Calculated properties

| Compound | System | Theory | Nearest-neighbour Cr–Te distance, charge state +2 [angstrom] | Nearest-neighbour Cr–Te distance, charge state +1 [angstrom] |
|---|---|---|---|---|
| tellurantimony (Sb2Te3) | Cr in an interstitial position | DD-RSH-CAM | 2.85 | 2.89 |